Task: estimate the r2SCAN result for rhombohedral MgS (No. 160).
Answer: static relative permittivity 6.3
When MgS (rock salt, Fm-3m) is measured, the static permittivity is 11.